Al₅AgCo₄ (space group No. 123) | optB88-vdW (remark: doubtful: it includes the strain energy of another functional's geometry) | heat of formation: -0.48 eV/atom
ZrPoTe (space group No. 186) | HSE06+D3(BJ) (remark: doubtful: it includes the strain energy of another functional's geometry) | heat of formation: -0.87 eV/atom
CdPb₄S₅ (space group No. 166) | LDA (remark: doubtful: it includes the strain energy of another functional's geometry) | heat of formation: -0.68 eV/atom
Hf2Zr2N3 (space group R3m) | r²SCAN | heat of formation: -1.71 eV/atom
Al₃InAsSb₃ (space group No. 25) | MACE-MPA-0 (machine-learned potential) | heat of formation: -0.20 eV/atom
Zr₂Br₅Cl (space group No. 38) | r²SCAN (remark: doubtful: it includes the strain energy of another functional's geometry) | heat of formation: -1.80 eV/atom
TiSr₄GeO₈ (space group No. 65) | MS0 (remark: doubtful: it includes the strain energy of another functional's geometry) | heat of formation: -2.96 eV/atom
Al₆Zr₃HfSc₂ (space group No. 1) | PET-MAD-S 1.6 (machine-learned potential) | heat of formation: -0.47 eV/atom
AuPtBa₄ (space group No. 12) | r²SCAN | heat of formation: -0.65 eV/atom
AlRu₄Nb₂Ti (space group No. 166) | optB88-vdW (remark: doubtful: it includes the strain energy of another functional's geometry) | heat of formation: -0.55 eV/atom
Ru₆AgPt (space group No. 10) | MACE-MPA-0 (machine-learned potential) | heat of formation: 0.19 eV/atom
TlAuPd₂ (space group No. 221) | PET-MAD-S 1.6 (machine-learned potential) | heat of formation: -0.18 eV/atom